At the PET-MAD-S 1.6 (machine-learned potential) level, Cu2BiSbS2Cl4 (Amm2) shows a formation energy of -0.70 eV per atom.